Relaxed structures from a DFT study of Al on Si's site at the Si core of the Frank partial of vacancy type in SiC (P63mc)

They can include metastable forms and reference structures, such as a clean host or a free molecule. Learned potentials proposed many of the starting structures, and made any amorphous part.

The defect in the dipole's cell (AlC360Si359, charge +1), relaxed in r2SCAN:
720
Lattice="15.9459 -19.0004 0.0069 16.0182 19.0004 0.1043 0 0 12.3107" pbc="T T T"
Si 19.471 -8.433 0.049
C 14.193 -6.49 0.049
C 21.251 -8.991 0.051
Si 24.791 -8.045 0.066
C 19.478 -6.543 0.07
Si 15.976 -5.931 0.067
Si 21.229 -5.863 0.078
C 16.025 -4.06 0.102
C 21.253 -3.991 0.091
C 10.707 -3.709 0.066
Si 17.784 -3.44 0.108
Si 12.544 -3.337 0.102
Si 22.988 -3.306 0.072
C 17.864 -1.566 0.147
C 8.989 2.866 0.119
C 19.497 3.415 0.146
Si 21.256 3.965 0.135
Si 16.029 4.058 0.149
C 10.689 5.608 0.115
Si 7.118 5.748 0.066
C 21.283 5.827 0.096
C 16.01 5.93 0.121
Si 12.457 6.378 0.118
Si 17.769 6.57 0.112
C 7.127 7.658 0.065
C 12.467 8.258 0.096
C 17.769 8.461 0.089
Si 10.659 8.684 0.087
Si 15.992 9.08 0.09
C 10.659 10.571 0.067
C 12.687 -1.512 0.184
Si 10.976 -0.87 0.233
Si 16.121 -0.936 0.157
Si 21.317 -0.925 0.169
C 16.12 0.929 0.189
Si 14.383 1.551 0.205
Si 19.54 1.551 0.207
C 14.292 3.411 0.16
Si 10.732 3.748 0.153
C 11.041 0.919 0.292
C 21.3 0.909 0.273
Si 9.22 1.025 0.397
Si 6.356 0.229 1.223
C 4.496 -0.358 1.345
C 7.998 -3.32 1.406
C 2.633 -2.903 1.446
Si 4.459 -2.308 1.418
Si 0.797 0.322 1.427
C 25.339 0.433 1.42
C 16.792 -16.751 1.471
C 18.622 -14.197 1.52
C 13.239 -14.032 1.503
Si 15.04 -13.483 1.513
Si 20.41 -13.517 1.548
C 15.043 -11.567 1.542
C 9.73 -11.104 1.519
Si 13.286 -10.824 1.537
C 7.945 -8.392 1.501
Si 11.512 -8.149 1.538
C 6.165 -5.678 1.476
Si 7.969 -5.226 1.462
C 30.907 -0.305 1.543
Si 27.27 0.547 1.507
C 6.352 2.287 1.479
Si 2.671 2.878 1.47
C 20.403 -11.585 1.574
Si 18.609 -10.995 1.562
C 18.598 -9.094 1.581
C 13.264 -8.933 1.553
C 23.922 -8.744 1.604
Si 16.828 -8.457 1.577
Si 22.114 -8.307 1.598
C 16.84 -6.568 1.603
C 22.11 -6.436 1.612
C 11.517 -6.268 1.555
Si 18.603 -5.939 1.614
Si 13.335 -5.833 1.59
Si 23.853 -5.713 1.61
C 18.64 -4.065 1.639
C 13.393 -3.984 1.636
C 23.82 -3.889 1.611
Si 15.175 -3.419 1.647
Si 20.386 -3.41 1.644
Si 9.815 -3.012 1.608
Si 25.475 -2.996 1.612
C 29.159 -2.964 1.635
Si 24.237 -1.107 1.567
C 27.38 2.538 1.58
Si 29.21 3.037 1.581
Si 8.038 3.309 1.631
Si 23.873 3.794 1.6
C 8.03 5.221 1.618
C 23.936 5.634 1.59
Si 25.755 6.002 1.609
Si 9.777 6.099 1.646
Si 20.417 6.498 1.637
C 9.797 7.986 1.628
Si 7.981 8.374 1.607
C 15.123 8.424 1.633
C 20.421 8.38 1.618
Si 23.994 8.72 1.608
Si 13.329 8.945 1.631
Si 18.657 9.074 1.623
C 13.319 10.846 1.609
C 18.644 10.972 1.606
Si 11.513 11.303 1.604
Si 22.202 11.412 1.601
Si 16.86 11.633 1.604
C 11.497 13.229 1.592
C 16.844 13.553 1.585
Si 13.237 14.111 1.593
Si 18.641 14.173 1.577
Si 14.976 16.742 1.569
C 15.271 -1.555 1.694
C 20.473 -1.549 1.691
Si 13.543 -0.916 1.72
Si 18.714 -0.939 1.692
C 18.7 0.925 1.736
Si 16.956 1.562 1.723
C 11.678 3.323 1.703
C 22.096 3.346 1.686
C 16.897 3.437 1.689
Si 13.408 3.992 1.694
Si 18.641 4.054 1.683
C 13.371 5.843 1.661
C 18.643 5.926 1.652
Si 15.124 6.538 1.655
C 9.947 -1.18 1.801
C 13.564 0.926 1.753
Si 11.824 1.508 1.805
Si 22.183 1.506 1.866
C 8.762 -0.069 2.045
C 7.283 -0.56 2.611
Si 7.181 -2.512 2.9
Si 3.572 0.305 2.918
Si 24.5 1.274 2.871
C 14.053 -16.689 3.01
Si 15.885 -16.096 3.015
C 15.919 -14.17 3.048
Si 12.389 -13.294 3.047
Si 8.846 -7.852 3.04
C 8.831 -5.953 3.018
Si 5.314 -4.949 3.007
C 5.348 -3.006 2.968
C 1.727 -0.325 2.957
C 3.592 2.238 3
Si 5.408 2.908 3.027
Si 17.718 -13.554 3.063
C 17.719 -11.635 3.093
C 12.385 -11.383 3.072
Si 15.944 -10.968 3.088
Si 21.264 -10.885 3.122
Si 10.638 -10.57 3.061
C 15.935 -9.073 3.108
C 21.251 -8.994 3.131
C 10.599 -8.681 3.07
Si 14.176 -8.367 3.1
Si 19.47 -8.435 3.127
Si 24.798 -8.039 3.144
C 14.192 -6.49 3.126
C 19.476 -6.546 3.149
C 24.796 -6.165 3.142
Si 15.976 -5.932 3.145
Si 10.658 -5.573 3.094
Si 26.523 -5.265 3.142
C 10.707 -3.71 3.143
Si 22.976 -3.317 3.148
C 26.492 -3.336 3.134
Si 28.192 -2.351 3.104
C 23.152 -1.415 3.121
C 28.094 -0.266 3.06
Si 29.986 0.355 3.081
C 24.708 3.091 3.105
Si 26.558 3.335 3.123
C 5.386 4.874 3.08
C 26.605 5.25 3.141
Si 7.119 5.748 3.144
Si 23.075 6.326 3.142
C 7.127 7.657 3.143
C 23.079 8.198 3.146
C 10.663 10.569 3.145
C 21.305 10.841 3.142
C 15.978 10.978 3.148
Si 14.18 11.553 3.147
Si 19.539 11.584 3.141
C 14.154 13.482 3.133
C 19.531 13.503 3.12
Si 15.935 14.187 3.123
C 15.924 16.116 3.107
Si 17.738 16.748 3.09
Si 21.228 -5.868 3.155
C 16.025 -4.061 3.179
C 21.242 -3.999 3.175
Si 17.785 -3.44 3.185
Si 12.544 -3.337 3.179
C 17.863 -1.567 3.223
Si 16.122 -0.936 3.234
Si 21.351 -0.915 3.228
C 8.989 2.866 3.196
C 14.293 3.411 3.236
C 19.493 3.418 3.227
Si 10.732 3.748 3.23
Si 21.247 3.986 3.22
Si 16.03 4.057 3.225
C 10.689 5.608 3.193
C 21.279 5.843 3.18
C 16.011 5.93 3.197
Si 12.457 6.377 3.195
Si 17.771 6.57 3.189
C 12.468 8.256 3.174
C 17.771 8.46 3.166
Si 10.66 8.684 3.164
Si 21.322 8.952 3.154
Si 15.993 9.078 3.167
C 12.686 -1.512 3.26
Si 10.976 -0.87 3.31
C 16.123 0.929 3.261
Si 14.385 1.551 3.28
Si 19.537 1.551 3.287
C 11.04 0.919 3.369
C 21.278 0.914 3.361
Si 9.22 1.025 3.474
Si 6.357 0.229 4.3
C 4.498 -0.358 4.423
C 25.271 0.454 4.447
C 16.79 -16.752 4.549
Si 7.97 -5.226 4.54
C 7.999 -3.32 4.484
C 2.638 -2.904 4.525
Si 4.463 -2.308 4.497
Si 0.801 0.322 4.505
Si 2.671 2.878 4.548
C 18.621 -14.199 4.598
C 13.237 -14.037 4.58
Si 15.037 -13.487 4.591
Si 20.409 -13.517 4.626
C 15.043 -11.569 4.62
C 9.732 -11.1 4.597
Si 18.608 -10.996 4.64
Si 13.288 -10.822 4.615
C 13.265 -8.931 4.632
C 7.945 -8.391 4.579
Si 11.512 -8.148 4.616
C 11.517 -6.267 4.633
C 6.166 -5.678 4.554
Si 24.227 -1.104 4.63
C 30.906 -0.307 4.623
Si 27.208 0.53 4.568
C 6.352 2.287 4.557
C 27.373 2.521 4.647
Si 14.983 16.751 4.637
C 20.402 -11.586 4.652
C 18.597 -9.095 4.659
C 23.924 -8.742 4.681
Si 16.827 -8.458 4.655
Si 22.116 -8.306 4.674
C 16.839 -6.568 4.681
C 22.114 -6.436 4.689
Si 18.602 -5.939 4.691
Si 13.335 -5.834 4.668
Si 23.86 -5.709 4.681
C 18.637 -4.065 4.718
C 13.393 -3.985 4.713
C 23.838 -3.886 4.682
Si 15.174 -3.42 4.724
Si 20.383 -3.408 4.718
Si 9.815 -3.012 4.686
Si 25.496 -2.975 4.673
C 29.113 -2.935 4.664
Si 29.199 3.027 4.656
Si 8.039 3.309 4.709
Si 23.881 3.801 4.663
C 8.031 5.221 4.696
C 23.936 5.643 4.669
C 13.371 5.843 4.738
C 18.642 5.929 4.731
Si 25.758 6.006 4.683
Si 9.777 6.099 4.723
Si 15.125 6.537 4.732
Si 20.415 6.506 4.717
C 9.797 7.986 4.706
Si 7.982 8.376 4.684
C 15.124 8.422 4.71
C 20.42 8.386 4.698
Si 23.995 8.721 4.687
Si 13.33 8.942 4.708
Si 18.656 9.076 4.701
C 13.32 10.841 4.688
C 18.644 10.972 4.684
Si 11.514 11.301 4.682
Si 22.202 11.412 4.679
Si 16.861 11.632 4.682
C 11.497 13.218 4.673
C 16.847 13.552 4.664
Si 13.227 14.089 4.663
Si 18.644 14.172 4.655
C 15.268 -1.555 4.768
C 20.481 -1.547 4.753
Si 13.541 -0.915 4.796
Si 18.719 -0.939 4.763
C 13.562 0.927 4.827
C 18.691 0.925 4.813
Si 16.95 1.562 4.799
C 11.678 3.323 4.78
C 16.894 3.438 4.768
C 22.096 3.355 4.761
Si 13.407 3.992 4.77
Si 18.638 4.055 4.761
C 9.948 -1.18 4.878
Si 11.823 1.508 4.881
Si 22.166 1.512 4.943
C 8.763 -0.069 5.123
C 7.284 -0.56 5.688
Si 24.484 1.277 5.92
C 5.351 -3.006 6.045
Si 7.182 -2.512 5.978
C 1.728 -0.325 6.034
Si 3.573 0.304 5.995
C 14.049 -16.691 6.086
Si 15.883 -16.097 6.093
C 15.917 -14.172 6.126
Si 17.717 -13.555 6.141
Si 12.387 -13.297 6.123
C 12.384 -11.385 6.149
Si 10.639 -10.569 6.139
C 10.6 -8.68 6.149
Si 8.846 -7.852 6.118
C 8.832 -5.953 6.097
Si 5.316 -4.95 6.085
C 28.067 -0.269 6.13
C 3.592 2.238 6.078
Si 5.408 2.908 6.105
C 17.718 -11.635 6.172
Si 15.943 -10.969 6.165
Si 21.264 -10.884 6.2
C 15.934 -9.074 6.186
C 21.251 -8.993 6.208
Si 14.176 -8.367 6.179
Si 19.47 -8.435 6.204
Si 24.796 -8.036 6.221
C 14.192 -6.49 6.205
C 19.476 -6.546 6.226
C 24.795 -6.158 6.224
Si 15.975 -5.932 6.222
Si 21.229 -5.868 6.228
Si 10.659 -5.573 6.172
Si 26.519 -5.261 6.213
C 21.246 -4 6.248
C 10.707 -3.709 6.221
Si 22.979 -3.313 6.215
C 26.488 -3.33 6.214
Si 28.169 -2.331 6.184
C 23.144 -1.415 6.196
Si 29.976 0.356 6.156
C 24.704 3.09 6.178
Si 26.554 3.325 6.193
C 5.386 4.874 6.158
C 26.605 5.245 6.215
Si 7.119 5.748 6.222
Si 23.076 6.326 6.219
C 7.127 7.658 6.22
C 23.079 8.198 6.225
C 17.77 8.461 6.244
Si 10.66 8.684 6.242
Si 21.323 8.953 6.233
Si 15.992 9.078 6.245
C 10.661 10.571 6.223
C 21.305 10.841 6.221
C 15.976 10.98 6.225
Si 14.178 11.553 6.221
Si 19.54 11.584 6.219
C 14.15 13.493 6.206
C 19.533 13.503 6.198
Si 15.936 14.186 6.198
C 15.912 16.115 6.177
Si 17.737 16.748 6.164
C 16.022 -4.061 6.257
Si 17.781 -3.441 6.261
Si 12.544 -3.337 6.257
C 17.856 -1.568 6.292
C 12.687 -1.511 6.338
Si 16.117 -0.936 6.307
Si 21.342 -0.917 6.292
C 16.112 0.929 6.335
C 8.989 2.866 6.274
C 14.29 3.411 6.314
C 19.491 3.419 6.305
Si 10.732 3.747 6.308
Si 21.246 3.988 6.292
Si 16.027 4.058 6.302
C 10.689 5.607 6.27
C 21.278 5.845 6.259
C 16.01 5.93 6.275
Si 12.457 6.376 6.273
Si 17.769 6.572 6.266
C 12.467 8.256 6.251
Si 10.977 -0.869 6.388
C 11.041 0.919 6.447
C 21.263 0.911 6.435
Si 14.378 1.551 6.355
Si 19.522 1.551 6.361
Si 9.221 1.025 6.552
Si 6.358 0.229 7.378
C 4.498 -0.358 7.5
C 25.262 0.461 7.522
C 16.79 -16.752 7.626
C 6.166 -5.678 7.632
Si 7.97 -5.226 7.618
C 7.999 -3.32 7.562
C 2.638 -2.904 7.599
Si 4.463 -2.308 7.572
Si 0.802 0.323 7.582
Si 27.206 0.533 7.647
C 6.352 2.287 7.635
Si 2.671 2.878 7.625
C 18.621 -14.198 7.676
C 13.237 -14.038 7.657
Si 15.037 -13.487 7.669
Si 20.409 -13.517 7.704
C 15.043 -11.57 7.698
C 20.402 -11.585 7.73
C 9.731 -11.103 7.673
Si 18.608 -10.996 7.718
Si 13.287 -10.823 7.692
C 18.597 -9.094 7.737
C 13.265 -8.932 7.71
Si 16.827 -8.458 7.732
C 7.945 -8.392 7.657
Si 11.512 -8.149 7.694
C 11.517 -6.268 7.712
Si 13.335 -5.833 7.746
Si 25.481 -2.963 7.739
C 29.112 -2.929 7.717
Si 24.218 -1.087 7.697
C 30.906 -0.306 7.695
C 27.374 2.52 7.722
Si 29.2 3.027 7.733
Si 23.882 3.792 7.734
C 23.936 5.635 7.749
C 16.848 13.552 7.739
Si 13.232 14.095 7.741
Si 18.644 14.172 7.732
Si 14.986 16.753 7.713
C 23.922 -8.742 7.757
Si 22.115 -8.304 7.752
C 16.839 -6.569 7.758
C 22.113 -6.431 7.766
Si 18.601 -5.94 7.767
Si 23.854 -5.702 7.757
C 18.636 -4.067 7.795
C 13.393 -3.984 7.792
C 23.832 -3.872 7.764
Si 15.174 -3.419 7.802
Si 20.379 -3.414 7.788
Si 9.816 -3.012 7.764
C 15.271 -1.554 7.848
C 20.456 -1.556 7.809
Si 18.699 -0.939 7.831
Si 8.039 3.309 7.787
C 22.095 3.348 7.835
C 16.89 3.439 7.844
Si 13.407 3.992 7.849
Si 18.633 4.058 7.836
C 8.031 5.221 7.773
C 13.371 5.843 7.816
C 18.64 5.93 7.809
Si 25.758 6.002 7.756
Si 9.777 6.099 7.801
Si 15.124 6.538 7.811
Si 20.414 6.502 7.796
C 9.796 7.986 7.784
Si 7.981 8.375 7.761
C 15.123 8.424 7.788
C 20.42 8.383 7.777
Si 23.995 8.72 7.765
Si 13.328 8.943 7.785
Si 18.656 9.075 7.779
C 13.318 10.844 7.764
C 18.644 10.972 7.761
Si 11.512 11.298 7.76
Si 22.203 11.412 7.758
Si 16.861 11.631 7.76
C 11.495 13.232 7.75
Si 13.543 -0.915 7.875
C 13.564 0.927 7.907
C 18.663 0.924 7.878
Si 16.934 1.563 7.871
C 11.678 3.323 7.859
C 9.949 -1.18 7.956
Si 11.824 1.508 7.96
Si 22.132 1.509 8.008
C 8.764 -0.069 8.201
C 7.283 -0.56 8.766
Si 24.482 1.274 8.999
C 5.349 -3.005 9.123
Si 7.181 -2.512 9.056
C 1.728 -0.324 9.11
Si 3.572 0.305 9.073
C 14.052 -16.688 9.162
Si 15.886 -16.095 9.171
C 15.918 -14.17 9.204
Si 17.718 -13.554 9.219
Si 12.387 -13.296 9.199
C 17.718 -11.634 9.249
C 12.383 -11.386 9.226
Si 15.943 -10.969 9.243
Si 10.637 -10.572 9.216
C 10.599 -8.682 9.227
Si 8.846 -7.852 9.196
C 8.832 -5.953 9.175
Si 5.315 -4.949 9.163
C 28.089 -0.264 9.201
Si 29.989 0.36 9.234
C 3.592 2.238 9.155
Si 5.408 2.908 9.182
C 5.386 4.874 9.235
C 15.925 16.117 9.247
Si 17.739 16.749 9.238
Si 21.264 -10.883 9.277
C 15.934 -9.074 9.264
C 21.251 -8.99 9.286
Si 14.176 -8.368 9.256
Si 19.471 -8.433 9.281
Si 24.793 -8.044 9.297
C 14.192 -6.49 9.283
C 19.478 -6.542 9.304
C 24.788 -6.162 9.298
Si 15.976 -5.931 9.3
Si 21.228 -5.86 9.304
Si 10.659 -5.573 9.25
Si 26.515 -5.303 9.293
C 16.024 -4.06 9.335
C 21.249 -3.986 9.326
C 10.707 -3.709 9.299
Si 17.783 -3.44 9.34
Si 12.544 -3.337 9.335
Si 22.976 -3.287 9.294
C 26.473 -3.27 9.292
Si 28.211 -2.321 9.269
C 23.114 -1.387 9.266
Si 21.277 -0.924 9.342
C 24.712 3.077 9.26
Si 26.561 3.328 9.266
C 26.604 5.244 9.29
C 10.689 5.608 9.348
Si 7.119 5.747 9.299
C 21.278 5.833 9.339
Si 23.075 6.318 9.297
Si 17.769 6.571 9.345
C 7.127 7.658 9.297
C 23.078 8.192 9.303
C 12.467 8.257 9.329
C 17.769 8.46 9.322
Si 10.659 8.683 9.32
Si 21.322 8.951 9.311
Si 15.992 9.078 9.323
C 10.66 10.571 9.3
C 21.306 10.84 9.299
C 15.977 10.978 9.302
Si 14.18 11.554 9.297
Si 19.54 11.584 9.297
C 14.155 13.484 9.276
C 19.532 13.503 9.276
Si 15.937 14.188 9.273
C 17.863 -1.566 9.376
C 12.688 -1.511 9.417
Si 16.12 -0.935 9.389
C 16.118 0.93 9.42
Si 14.381 1.551 9.437
Si 19.48 1.553 9.422
C 8.989 2.866 9.352
C 14.291 3.411 9.393
C 19.485 3.419 9.379
Si 10.732 3.747 9.386
Si 21.245 3.974 9.367
Si 16.027 4.058 9.382
C 16.01 5.93 9.354
Si 12.457 6.377 9.351
Si 10.977 -0.869 9.466
C 11.041 0.919 9.525
C 21.188 0.899 9.463
Si 9.221 1.025 9.63
Si 6.357 0.229 10.456
C 7.998 -3.32 10.639
C 4.497 -0.358 10.578
C 25.337 0.391 10.634
C 16.792 -16.75 10.704
C 13.237 -14.035 10.734
Si 15.039 -13.485 10.748
C 7.945 -8.393 10.734
C 6.166 -5.678 10.709
Si 7.969 -5.226 10.695
C 29.16 -2.958 10.743
C 2.634 -2.903 10.678
Si 4.46 -2.307 10.651
Si 0.798 0.323 10.66
Si 27.269 0.529 10.737
C 6.352 2.287 10.712
Si 2.672 2.879 10.703
C 18.623 -14.197 10.753
Si 20.41 -13.517 10.781
C 15.042 -11.568 10.776
C 20.403 -11.584 10.807
C 9.728 -11.109 10.751
Si 18.609 -10.994 10.795
Si 13.286 -10.824 10.769
C 18.597 -9.093 10.814
C 13.264 -8.933 10.788
C 23.921 -8.743 10.834
Si 16.827 -8.457 10.809
Si 22.116 -8.303 10.829
Si 11.512 -8.149 10.772
C 16.84 -6.567 10.835
C 22.113 -6.423 10.842
C 11.517 -6.268 10.789
Si 18.603 -5.938 10.846
Si 13.335 -5.833 10.824
Si 23.856 -5.713 10.836
C 23.839 -3.846 10.825
Si 25.547 -3.207 10.837
Si 9.815 -3.012 10.841
Si 23.753 -0.6 10.813
C 30.907 -0.304 10.775
C 27.375 2.526 10.792
Si 29.208 3.032 10.812
Si 23.879 3.773 10.801
C 23.932 5.618 10.827
Si 25.752 5.996 10.831
Si 7.98 8.374 10.839
Si 23.994 8.719 10.842
C 13.32 10.845 10.842
C 18.644 10.972 10.839
Si 11.514 11.299 10.838
Si 22.202 11.412 10.835
Si 16.86 11.633 10.837
C 11.495 13.224 10.826
C 16.845 13.553 10.817
Si 13.238 14.113 10.809
Si 18.642 14.173 10.81
Si 14.979 16.744 10.782
C 18.639 -4.064 10.873
C 13.394 -3.984 10.869
Si 15.175 -3.419 10.88
Si 20.382 -3.406 10.874
C 15.271 -1.554 10.927
C 20.475 -1.543 10.913
Si 18.709 -0.938 10.922
Si 8.038 3.309 10.865
C 11.678 3.323 10.937
C 22.108 3.298 10.901
C 16.893 3.438 10.924
Si 13.407 3.992 10.927
Si 18.636 4.055 10.917
C 8.03 5.221 10.851
C 13.371 5.844 10.894
C 18.641 5.928 10.888
Si 9.777 6.099 10.879
Si 15.124 6.538 10.889
Si 20.415 6.5 10.873
C 9.796 7.986 10.861
C 15.123 8.424 10.866
C 20.42 8.381 10.853
Si 13.33 8.944 10.864
Si 18.656 9.075 10.857
C 9.948 -1.18 11.034
Si 13.543 -0.915 10.954
C 13.564 0.927 10.987
C 18.686 0.926 10.974
Si 22.089 1.439 11.001
Si 11.824 1.508 11.039
Si 16.946 1.563 10.961
C 8.763 -0.069 11.278
C 7.283 -0.56 11.844
Si 7.181 -2.512 12.133
C 14.065 -16.672 12.242
Si 15.889 -16.088 12.249
Si 5.314 -4.949 12.241
C 5.348 -3.006 12.201
C 1.726 -0.325 12.189
Si 3.57 0.304 12.151
Si 24.751 1.252 12.183
C 3.592 2.238 12.233
C 15.923 -14.164 12.281
Si 17.72 -13.551 12.296
Si 12.387 -13.301 12.279
C 17.72 -11.632 12.326
C 12.379 -11.39 12.304
Si 15.944 -10.968 12.32
Si 10.635 -10.572 12.293
C 15.935 -9.073 12.341
C 10.599 -8.683 12.303
Si 14.177 -8.367 12.333
Si 8.846 -7.852 12.273
C 8.832 -5.954 12.252
Si 10.659 -5.573 12.327
Al 28.185 -2.278 12.343
C 28.108 -0.157 12.29
Si 29.981 0.376 12.314
Si 5.408 2.908 12.26
C 24.68 3.053 12.334
C 5.386 4.874 12.313
C 15.91 16.116 12.333
Si 17.73 16.749 12.319
Si 21.264 -10.883 12.354
C 24.783 -6.169 12.373
Si 26.505 -5.295 12.377
C 26.414 -3.338 12.373
C 23.137 -1.422 12.374
Si 26.582 3.325 12.35
C 26.593 5.236 12.371
Si 23.076 6.319 12.373
C 23.078 8.192 12.379
Si 21.323 8.951 12.387
C 21.305 10.84 12.376
C 15.975 10.981 12.38
Si 14.177 11.561 12.377
Si 19.539 11.584 12.374
C 14.149 13.498 12.358
C 19.531 13.503 12.353
Si 15.933 14.19 12.353
